ZrSc3O (100) surface in Cm | PET-MAD, on structures that it relaxed and DFT didn't (remark: on the Sc3Zr side of (100), next to Sc and Zr) | machine-learned force field (MLFF) energy of side-by-side NH3 dissociation products at MLFF-optimized geometries: -2.91 eV